- hilgardite-type Ba₂B₅O₉Cl: r²SCAN mean Bader basin volume (Ba) 24.2 Å³, mean Bader basin volume (B) 1.4 Å³, mean Bader basin volume (O) 14.6 Å³, mean Bader basin volume (Cl) 33.2 Å³
- tetragonal Zn₂AuRh [No. 123]: r²SCAN elastic constant (C11) 248 GPa, elastic constant (C12) 126 GPa, elastic constant (C13) 142 GPa, elastic constant (C33) 208 GPa, elastic constant (C44) 86.0 GPa, elastic constant (C66) 87.8 GPa
- rhombohedral CuK₃Te₂ [No. 167]: r²SCAN+rVV10 electron density of states mass 0.35 m_e, effective density of conduction states at 300 K 5.1e+18 per cm³, distance to the next conduction band 0.60 eV, hole mass 3.6 m_e, hole density of states mass 7.4 m_e, effective density of valence states at 300 K 5.1e+20 per cm³
- orthorhombic PdSc₃N [No. 63]: r²SCAN plasma frequency 2.70 eV, rms Fermi velocity 2.81 ×10⁵ m/s, resistivity times mean free path 20.3 ×10⁻¹⁶ Ω m², lowest plasma frequency 1.74 eV, highest plasma frequency 3.56 eV, resistivity times mean free path along best axis 12.7 ×10⁻¹⁶ Ω m²
- monoclinic silver fluorosulfonate [No. 12]: r²SCAN+rVV10 volume 14 Å³/atom
- hexagonal dipotassium monosulfide [No. 194]: HSE calculated band gap 3.2 eV
- monoclinic PdSr₂K₃O₆ [No. 12]: r²SCAN magnetic moment 0.1 μB/atom
- V2CoPd [P4/mmm]: r²SCAN interband ε2 (3 eV) 23, interband ε2 (5 eV) 9.0